First-principles data

HSE06 (partly with r2SCAN force constants) + T-matrix and Boltzmann transport run on 4H-SiC, Rh at the C position, 4H phase, Rh displaced from the quasi-cubic C site on relaxation, -1 charge state, 1×10²⁰ defects per cm³, without phonon-electron scattering (remark: the same calculation in r2SCAN missed its lab check on dopants that give free carriers; from a small supercell, whose images affect the defect strongly) finished: mean phonon-defect scattering rate from the mass change alone (2 THz) = 0.94 ns⁻¹, mean phonon-defect scattering rate from the mass change alone (3 THz) = 6.9 ns⁻¹, mean phonon-defect scattering rate from the mass change alone (4 THz) = 42 ns⁻¹, mean phonon-defect scattering rate from the mass change alone (6 THz) = 370 ns⁻¹, mean phonon-defect scattering rate from the mass change alone (8 THz) = 88 ns⁻¹, mean phonon-defect scattering rate from the mass change alone (12 THz) = 73 ns⁻¹
PBEsol (partly with r2SCAN force constants) + T-matrix and Boltzmann transport run on ZnInGaO₄ (R3m, #160), Co at the In position, ordered model, q = +1, S = 1/2, without phonon-carrier scattering, n_def = 1×10²⁰ cm⁻³ (remark: the same calculation in r2SCAN missed its lab check on dopants that give free carriers; leaves out scattering by the defect's spin or reorientation; the change in the bonds probably reaches beyond the atoms calculated; the real, disordered material conducts heat much less well; sensitive to a small gap between the defect's levels) finished: mean phonon-defect scattering rate from the mass change alone (0.5 THz) = 0.0041 ns⁻¹, mean phonon-defect scattering rate from the mass change alone (1 THz) = 0.063 ns⁻¹, mean phonon-defect scattering rate from the mass change alone (1.5 THz) = 0.32 ns⁻¹, mean phonon-defect scattering rate from the mass change alone (2 THz) = 0.75 ns⁻¹, mean phonon-defect scattering rate from the mass change alone (3 THz) = 11 ns⁻¹, mean phonon-defect scattering rate from the mass change alone (4 THz) = 16 ns⁻¹